First-principles data

| crystal | symmetry | case | measured | method | remark | result |
|---|---|---|---|---|---|---|
| IrPtAgAl | P4mm | on the lattice of CoPtAgAl | - | GGA-PBE | - | mean distance to the nearest neighbour 2.609 Å; mean distance from the Ir site to its 12 nearest neighbours 2.713 Å |
| cubic TiBaO3 | Pm-3m, no. 221 | - | bulk modulus = 200 GPa (cubic perovskite) | MACE-MPA-0 (machine-learned potential) | - | bulk modulus 172 GPa |
| ScTe2Bi3Se | R3m, no. 160 | - | - | PBE+D3(BJ) | - | density of states within about 0.2 eV of the Fermi level 0.527 states/eV per atom |
| OsMnTi2 | Fm-3m, no. 225 | at 4.5 GPa | - | GGA-PBE | without LO-TO splitting | top optical phonon 303 cm⁻¹ |
| InAlGa2O6 | R3, no. 146 | - | - | MACE-MPA-0 (machine-learned potential) | - | shear modulus (Hill average) 83.64 GPa; Young's modulus (Hill average) 217.8 GPa; elastic constant C11 335.5 GPa; elastic constant C12 155.0 GPa; elastic constant C13 103.8 GPa; elastic constant C33 275.9 GPa |
| SnGaTe2 | P4/mmm, no. 123 | - | - | GGA-PBEsol | - | density of states within about 0.2 eV of the Fermi level 0.513 states/eV per atom; mean Fermi velocity 5.926 10⁵ m/s |
| NiHfSi | F-43m, no. 216 | -2.25% biaxial strain in the (001) plane | - | rSCAN | - | theoretical smallest direct gap 1.243 eV |
| Zr2Nb2N3 | I4/mmm, no. 139 | +2.4% uniaxial strain along [110] | - | PET-OMat-S (machine-learned potential) | - | volume 13.0 Å³ per atom |